First-principles data

Mo4CrMn3 [P4/mmm], +3% biaxial strain in the (001) plane
functional: r2SCAN
remark: doubtful
calculated electronic band gap: 0.0 eV